Computed values

We ran r2SCAN on the point defect Ru_Mg in normal spinel Al2MgO4 (remark: the spin is unsure) and found that its local magnetic moment on the Ru atom in charge state -2, within its PAW sphere is 1.77 μ_B.